Computed values

We ran rev-vdW-DF2 on the band of the Al-O stretch of O bonded to Al, Ga and Zn (mixed with the Ga-O stretch of O bonded to Al, Ga and Zn; skeletal bend at Zn bonded to five O; one mode per cell) at the reacting site before the step AlMe2* → AlMe* + Me* (earlier: AlMe3 monomer dissociates at its bond to Me) on clean a-InGaZnO4 (lateral cell size 1.2 nm²) (remark: such values missed their lab check in r2SCAN+rVV10; one small patch, and a learned potential made the glass) and found that its harmonic frequency is 837 1/cm.
When a near-interface V_O–F defect in the Al2SiO5/GaN(0001) stack (1.1 Å deep in a-Al2SiO5 on N-face GaN (000-1), interface 2) is calculated with HSE06 hybrid DFT (remark: one site in one model; a lower structure may be missing; not checked against measurements), the binding energy with respect to free atomic fluorine (positive if favorable) for a Fermi level at the GaN valence band edge is 3.55 eV and the F binding energy Eb (free-atom reference, positive if bound, EF at GaN midgap) is 5.15 eV.
We ran r2SCAN meta-GGA on polar orthorhombic (Pca21) HfO2 with La on 6.25% of the cation sites and P on 6.25% of the cation sites (0 GPa, Hf28La2P2O64 quasirandom supercell, single configuration) (remark: not checked against measurements) and found that its Hill-averaged bulk modulus is 152 GPa and its polycrystalline shear modulus in the Hill approximation is 65 GPa.
When O(i) diffusion in zirconium nitride [Fm-3m] is calculated with RPBE on rescaled r2SCAN geometries (remark: not checked against measurements), the Em (3D diffusion, without ZPE) is 2.15 eV and the migration energy Em for three-dimensional diffusion including r2SCAN ZPE is 2.11 eV.
We ran r2SCAN + one-dimensional multiphonon theory with HSE06 coupling on a substitutional Cu impurity at the Ga site in 3C-gallium phosphide (spin-polarized, total moment 2 μB at charge state 0 and 1 μB at charge state -1) (remark: from an extrapolated curve; other routes probably dominate; such values missed their lab check badly, and real capture can be far faster) and found that its direct multiphonon-emission cross section for valence-band hole capture at 300 K, q = -1 is 7.3e-15 cm².
When the recoil ejection of AlF2 from the surface of reconstructed amorphous Al2O3 with OH, plus 1.8 HF per nm² (one run with AlF2 recoiling as a unit at an initial 18.77 eV along the outward normal, bound to the surface by 2 Al–O bonds, its Al starting 1.68 Å below the uppermost atom, 1.11 nm² supercell at 0 K) is calculated with r2SCAN molecular dynamics (remark: may be off, as the trajectory didn't conserve energy well; a learned potential made the glass), the Al2F2O(OH)2 exit angle relative to the normal as it clears the surface is 70 deg, the in-plane translational energy of Al2F2O(OH)2 on leaving the surface is 2.82 eV, the internal kinetic energy E_kin,int of Al2F2O(OH)2 on clearing the surface is 2.98 eV, the instantaneous kinetic energy of the substrate atoms as the Al2F2O(OH)2 breaks clear is 2.68 eV and the largest substrate-atom displacement u_max at the instant the emitted Al2F2O(OH)2 gets clear is 2.38 Å.
When P on Si's site with added H near the interface of nitrided SiO2 on the polar faces of 4H-SiC (0.7 Å into the 4H-SiC from interface 1, the Si face, (0001), of 4H-SiC against nitrided SiO2) is calculated with HISS (remark: one site in one model; not checked against measurements), the ΔEr for passivation at EF = (Ec + Ev)/2 of 4H-SiC (atoms exchanged with H2 molecules, negative = exothermic) is -0.39 eV.
We ran r2SCAN meta-GGA on a Ga atom (bonded to 4 O; 3.44 Å from the defect) at an O vacancy holding one H (charge +1; as H on metal; the missing O was bonded to 2 In and 2 Ga; nearest metals Ga at 1.8 Å, Ga at 2.1 Å, In at 2.5 Å, In at 2.6 Å and In at 3.6 Å) in amorphous indium gallium zinc oxide with an atomic ratio of In:Ga:Zn = 3:2:1 (remark: not checked against measurements; a learned potential made the glass; without the cell's charged background, about 0.2 eV higher per unit of positive charge; with the core hole its sign may differ) and found that its initial-state ΔBE(Ga 1s) vs. the Ga mean in the defect-free film is 0.29 eV and its ΔEB(Ga 1s, initial state) with respect to the same site in the defect-free cell is 0.06 eV.
When monoclinic P21/c HfO2 co-doped with Al (6.25%) and Ta (6.25%) on the cation sublattice (coherent with the (001) plane of the polar phase at 0% biaxial strain, in its own most stable orientation, one SQS supercell (Hf28Al2Ta2O64)) is calculated with DFT-LDA (remark: not checked against measurements), the relative energy (polar Pca2_1 film = 0) is -38.9 meV per formula unit.
When a substitutional Bi impurity at the Sb site in ordered AlSb0.125As0.875 [F-43m] (atomically ordered alloy) is calculated with DD-RSH-CAM (remark: this charge state isn't settled), the d_min(Bi–Al), q = +1 is 2.64 Å and the off-centre displacement of the Bi atom at charge +1 is 0.04 Å.
When Au on Mo's site in 3R-MoS2 [R3m] is calculated with r2SCAN+rVV10 (remark: this charge state isn't settled), the QTAIM charge of the Au atom with the defect in the +1 charge state is 0.31 e, the QTAIM charge of the Au atom with the defect in the 0 charge state is 0.31 e and the QTAIM charge of the Au atom with the defect in the -1 charge state is 0.31 e.
When a Ga atom (bonded to 6 O; 3.74 Å from the defect) at an O vacancy with one H 3.2 Å away (charge -1; as H on metal; the missing O was bonded to 3 In and 1 Ga; the metals nearest to the vacant site are Ga at 1.7 Å, In at 1.8 Å, In at 2.5 Å, Ga at 3.6 Å and Ga at 3.7 Å) in amorphous In-Ga oxide (In:Ga = 1:1) is calculated with r2SCAN meta-GGA (remark: such values missed their lab check; a learned potential made the glass; metals trap two of the electrons, and in HSE06 such forms are almost never as stable as charge +1), the ⁷¹Ga quadrupolar coupling constant C_Q is -14.6 MHz and the η (EFG) is 0.46.
When a substitutional Rh impurity at the Al site in ruthenium aluminide [Pm-3m] is calculated with r2SCAN meta-GGA, the q_Bader(Rh) is -0.25 e, the Rh site moment, m(Rh) is 0.43 μ_B, the minimum Rh-Ru distance is 2.60 Å and the minimum Rh-Al distance is 2.98 Å.
We ran PBEsol on HSE06 geometries on a vacancy–Sc defect pair (Vac(O)–Sc(Hf)) in ordered Hf0.5Zr0.5O2 [Pc] (polar orthorhombic phase, Hf and Zr in alternate (001) planes, charge +2, spin 1/2, on the O site with 2 Hf and 1 Zr at a mean 2.11 Å, about C1 symmetry, nucleus: O with 1 Hf at 2.09 Å and 2 Zr at 2.10 to 2.16 Å, 2.6 Å from the atom with the most spin) and found that its a_iso(¹⁷O) is -4.84 MHz, its ¹⁷O dipolar hyperfine coupling T (A∥ = a_iso + 2T) is -9.17 MHz, its quadrupolar coupling constant χ of oxygen-17 is 1.13 MHz and its Voronoi spin population of the atom is 0.057 electrons.
We ran r2SCAN+rVV10 on rev-vdW-DF2 geometries on an ordered monolayer of the phosphonic acid C12H27O3P (R-PO(OH)2 → RPO3* + H2, R = dodecyl) on bare Ir(111) substrate (3.93 × 10¹⁴ molecules/cm², 1 per cell) (remark: not checked against measurements; a thicker slab probably binds a little more strongly) and found that its reaction energy per molecule relative to the uncoated surface and gas-phase molecules (negative = favorable) is -2.05 eV.
We ran r2SCAN+rVV10 on the reaction H2O → OH* + H* (dissociative adsorption) on adsorbate-free Nb(110) (1.23 nm² slab cell) and found that its ΔZPE‡ (transition state minus adsorbed state) is -0.15 eV, its change in the transition-state energy on including ZPE, versus separated reactants is -0.08 eV, its zero-point energy correction to the adsorption energy before reaction is 0.07 eV and its ΔE_ZPE of the product state, referenced to the separated reactants is -0.03 eV.
When the reaction Al-O + HCl → Al-Cl + H-O of one molecule with one Al-O bond in Zr2Al2O7 (amorphous) (typical-bond average, N = 3) is calculated with rev-vdW-DF2 on r2SCAN+rVV10 geometries (remark: the same calculation in r2SCAN+rVV10 missed its lab check on reaction energies; a learned potential made the glass; the search is unsure in glasses with a metal; many such bonds gave no path; at some sites the attacked bond doesn't fully break; at some sites it includes a lasting rearrangement of the glass), the ΔEr with respect to the isolated gas molecule and the empty glass host (exothermic if < 0) is 1.91 eV.
When interstitial H near the interface of SiO2 on the polar faces of GaN (1.8 Å into amorphous SiO2 from interface 1, Ga face (0001) of GaN against SiO2, bonded to 1 O at charge +1 and to 1 Si at charge -1) is calculated with HSE06 hybrid DFT (remark: one site in one model; one charge is only metastable; includes a wider rearrangement of the stack; the H stays a proton, with its electrons on the stack's own atoms; its depth differs with its charge; this method missed its lab check), the energy of the +1/0 transition level relative to the valence-band edge of GaN is 3.39 eV, the trap level (+1/0) below EC of GaN is -0.18 eV, the +1/0 CTL referenced to the VBM of amorphous SiO2 is 4.44 eV and the trap depth below the conduction band of amorphous SiO2, +1/0 transition is 3.03 eV.
We ran rev-vdW-DF2 on an ordered monolayer of the alkene C8H3F5 (Si-H* + R-CH=CH2 → Si-CH2CH2R*, R = pentafluorophenyl) on Si(111) surface whose outermost atoms are each bonded to one terminal H (2.61 × 10¹⁴ molecules/cm², 1 per cell) (remark: this kind of calculation missed its lab check) and found that its z_max(molecules) − z_max(uncoated surface), excluding H atoms is 8.2 Å.
We ran LAK on r2SCAN geometries on an O vacancy with one H 3.9 Å away (charge 0; as H on metal; the missing O was bonded to 2 Ga and 1 Zn; the metals nearest to the vacant site are Zn at 1.4 Å, Ga at 1.9 Å, Ga at 2.3 Å, Zn at 3.1 Å and Zn at 3.7 Å) in amorphous indium gallium zinc oxide with an atomic ratio of In:Ga:Zn = 1:3:2 (remark: not checked against measurements; a learned potential made the glass; this form is never the stable one in HSE06) and found that its second-moment width √M2 of the full In, Ga and H ESR hyperfine envelope is 55.9 mT, its RMS field spread σB of the whole In, Ga and H EPR hyperfine pattern about its center of gravity (largest single-nucleus contribution excluded) is 3.9 mT and its spin participation number divided by the number of atoms in the cell (N ≈ 170) is 0.045.
We ran RPBE//rev-vdW-DF2 on HI* dissociation to H* and I* on the Si-terminated Mo5Si3(110) surface (remark: not checked against measurements) and found that its surface reaction energy ΔE, each adsorbate in its own cell is -1.98 eV.
We ran HSE06 hybrid DFT on F on N's site next to Mg on Ga's site in wurtzite GaN [P63mc] (charge 0, spin 1/2, about C1 symmetry, nucleus: Ga with 4 N at 1.94 to 1.95 Å, 3.14 Å from the atom with the most spin) (remark: this charge is never the stable one) and found that its ⁶⁹Ga nuclear quadrupole coupling eQV_zz/h is 2.49 MHz, its quadrupole asymmetry parameter is 0.59, its Voronoi spin population of the atom is 0.010 electrons, its integrated s spin density inside the atomic PAW sphere is 0.004 electrons, its p-orbital spin population in the atom's PAW sphere is 0.004 electrons and its integrated d spin density inside the atomic PAW sphere is 0.002 electrons.
When H interstitial in amorphous In-Si-O (In:Si = 14:1) (charge state -1, H bonded to two In atoms (1.92 and 1.95 Å), closest O 2.42 Å away from H) is calculated with r2SCAN meta-GGA (remark: a learned potential made the glass; this method's wavenumbers just missed their lab check), the highest-frequency H vibrational mode (harmonic) is 1284 1/cm and the QB(H) is -0.45 e.
We ran HSE06 on r2SCAN+rVV10 geometries on antipolar orthorhombic (Pbca) Hf0.75Zr0.25O2 doped with 12.5 cat.% Gd, charge-compensated by oxygen vacancies on 3.12% of the O sites (0 GPa, Hf21Zr7Gd4O62 quasirandom supercell, single configuration) (remark: not checked against measurements; 4f levels left out) and found that its computed band-gap energy (counting any defect levels) is 5.38 eV.
We ran LAK on r2SCAN geometries on an In atom (neighbours O at 2.07, 2.12, 2.17, 2.20, 2.45 and 2.48 Å; nearest metal Ga at 3.09 Å; 4.79 Å from the defect) at an O vacancy holding one H (charge 0; as H on metal; the missing O was bonded to 2 In and 2 Zn; nearest metals In at 2.0 Å, Zn at 2.1 Å, In at 2.2 Å, Zn at 2.2 Å and Zn at 3.5 Å) in amorphous indium gallium zinc oxide with an atomic ratio of In:Ga:Zn = 1:1:2 (remark: not checked against measurements; a learned potential made the glass; the isotropic part lacks core polarization; this form is never the stable one in HSE06) and found that its ¹¹⁵In Fermi contact hyperfine coupling is 59.2 MHz, its weakest principal hyperfine coupling to the indium-115 nucleus is 58.0 MHz, its ¹¹⁵In hyperfine interaction along the principal axis of second-strongest coupling is 58.1 MHz and its strongest principal hyperfine coupling to the indium-115 nucleus is 61.6 MHz.
We ran r2SCAN meta-GGA on a Nb–C defect pair (Nb(Zr)–C(O)) in baddeleyite (zirconia) (charge +3, at a 3-fold site of O, C1 symmetry, atom: the defect's C, with 2 O, 1 Nb and 2 Zr as neighbours) and found that its maximum eigenvalue of the atom's 3×3 on-site Hessian block (all other atoms frozen) is 32.1 eV/Å², its intermediate principal value of the onsite force-constant tensor Φii (all other atoms clamped) is 20.2 eV/Å² and its on-site IFC (softest axis, other atoms fixed) is 9.81 eV/Å².
We ran PBE0-D3(BJ) on r2SCAN+rVV10 geometries on the reaction Si-H + HCl → Si-Cl + H2 of one molecule with one Si-H bond in amorphous silicon nitride with excess silicon and 13 at.% incorporated H (SiN:H, simulated as Si52N56H16) (at one 1.5 Å bond picked for a low transition state and for a low product, with the attacked Si bonded to 1 H, 2 N and 1 Si, and the leaving H to 1 Si) (remark: barely checked against measurements; the glass is a bond-switching model; probably about 0.2 eV too low, to judge by coupled cluster on molecules) and found that its TS energy (relative to the isolated molecule and bare glass) is 0.18 eV and its E_act with respect to the molecule's most favorable state next to the bond is 0.59 eV.
We ran HISS on Ti on Si's site near the interface of SiO2 on Si0.75Ge0.25(001) strained to Si (1.3 Å from interface 1 in a-SiO2, coordinated by 4 O) (remark: one site in one model; shallow levels aren't counted) and found that its stable charge from the valence band maximum to the conduction band minimum of Si0.75Ge0.25 is 0.00 e.
We ran HSE06 on r2SCAN geometries on an O atom (bonded to 2 In and 1 Ga at 1.82 to 2.19 Å) in amorphous In-Ga mixed oxide with a molar In-to-Ga ratio of 2:1 (quenched structure 4, no defects) (remark: such values missed their lab check; a learned potential made the glass) and found that its ¹⁷O quadrupole coupling C_Q (eQV_zz/h) is 5.50 MHz.
We ran DD-r2SCAN on a vacancy–B defect pair (Vac(C)–B(C)) in 4H-silicon carbide (C(k) and C(k) sites, total magnetization 1 μ_B (q = 0) and 0 μ_B (q = -1)) and found that its mass-weighted structural difference ΔQ = (Σ mi ΔR_i²)^½ between charge states 0 and -1 is 1.90 amu^½ Å and its largest atomic displacement between the 0 and -1 charge states is 0.17 Å.
When an In atom (bonded to 5 O; 2.63 Å from the defect) at interstitial H (charge -1; as a hydroxyl; nearest metals Ga at 2.4 Å, Ga at 2.4 Å, Ga at 2.5 Å, In at 2.6 Å and Ga at 3.1 Å) in amorphous In-Ga mixed oxide with a molar In-to-Ga ratio of 1:2 is calculated with r2SCAN meta-GGA (remark: not checked against measurements; a learned potential made the glass; metals trap two of the electrons, and in HSE06 such forms are almost never as stable as charge +1; includes a lasting rearrangement of the glass; without the cell's charged background, about 0.2 eV higher per unit of positive charge; with the core hole its sign may differ), the initial-state ΔBE(In 1s) vs. the In mean in the defect-free film is -0.19 eV and the ΔEB(In 1s, initial state) with respect to the same site in the defect-free cell is 0.12 eV.
We ran r2SCAN meta-GGA on He trapped at a vacancy of Sc in ScAl [Pm-3m] (He next to 8 Al and 6 Sc, including the vacancy's formation, He taken from He gas, removed Sc referred to the pure element) (remark: not checked against measurements) and found that its dissolution energy neglecting zero-point vibrations is 2.45 eV and its solution energy E_sol including zero-point energy is 2.53 eV.